Calculated properties

Pca2_1 Hf0.5Zr0.5O2 (101) slab in vacuum (8 cation layers), pristine surfaces, applied biaxial strain +1.5%, c-axis polarization, Hf and Zr occupying alternate cation planes | r²SCAN+rVV10 (remark: not checked against measurements; it may have no barrier to the lower form; only metastable) | mean Bader charge of the cations in cation layer 7 from the face the polarization points toward 2.66 e | mean Bader charge of the cations in cation layer 8 from the face the polarization points toward 2.58 e
Pca2_1 HfO2 (011) slab in vacuum (8 cation layers), polar along c, each face carrying 3 H2O per 37 Å² cell, with 1 H⁺ fewer on the positive face and 1 more on the negative face | r²SCAN+rVV10 (remark: not checked against measurements) | mean Bader charge of the cations in cation layer 7 from the face the polarization points toward 2.67 e | mean Bader charge of the cations in cation layer 8 from the face the polarization points toward 2.65 e
vacuum-separated ZrO2 (101) slab containing 7 cation planes and constructed from the nonpolar orthorhombic structure (space group Pbcn), Miller indices referred to a 5.0 × 5.6 × 5.2 Å cell, clean surface | r²SCAN+rVV10 (remark: not checked against measurements; the Pbcn crystal isn't quite a minimum) | layer-averaged cation Bader charge (cation layer 7, numbered from the side with the higher vacuum level) 2.60 e